DFT results

[LDA] Al1 P3 Sc2 [P-6m2], under 5 GPa pressure: density of states N(E) averaged over approximately EF ± 0.2 eV = 0.192 states/eV per atom
[RPBE] C1 S1 Tl2 V1 [P-6m2]: density of states N(E) averaged over approximately EF ± 0.2 eV = 0.514 states/eV per atom, degree of spin polarisation around EF = 73.84 %, largest atomic spin magnetic moment = 1.040 μB
[r²SCAN] Co1 In1 Mn1 Nb1 [F-43m]: DOS(EF) = 0.063 states/eV per atom
[GGA-PBE] Al8 Mn4 Tm1 [I4/mmm]: lattice parameter a = 8.805 Å, unit-cell parameter c = 5.018 Å
[GGA-PBE] Cd2 S1 Se2 Zn1 [Imm2]: formation energy from the elements = -0.6 eV atom⁻¹
[vdW-DF-C09] Na2InScF6 [Fm-3m]: reciprocal of the direction-averaged inverse hole effective mass = 0.953 m0
[GGA-PBEsol] Au2 Ti1 [I4/mmm], under biaxial strain of +1.6% in the (001) plane, other dimensions fixed: magnetic moment = 0.1 μ_B/atom
[GGA-PBE] WS2, sheet: mean 2D Young's modulus = 139.0 N/m